r²SCAN run on amorphous InGaZnO4, In atom (bonded to 5 O and 1 H; to 5 O without the defect; 1.93 Å from the defect) at an O vacancy holding two H (charge 0; as one H on metal and a hydroxyl; the missing O was bonded to 3 In; nearest metals In at 2.0 Å, In at 2.1 Å, In at 2.3 Å, Zn at 3.0 Å and Zn at 3.2 Å) (remark: not checked against measurements; a learned potential made the glass; it may ionize in a larger cell; includes a lasting rearrangement of the glass; with the core hole its sign may differ) finished: In 1s XPS binding energy shift (initial-state approximation) referenced to the mean of all In sites in the defect-free film = 0.05 eV, initial-state chemical shift of the In 1s XPS binding energy from the same atom's defect-free value = 0.58 eV